Computed values

Task: estimate the r²SCAN result for Si substituting for Co at the Σ9 (221)[1-10] symmetric tilt grain boundary in fluorite CoSi2 (on an Co site 0.6 Å from the boundary plane, one antisite atom per 1.27 nm²) (remark: not checked against measurements).
Answer: E_seg relative to a substitutional site in bulk CoSi₂ (negative if bound) -0.01 eV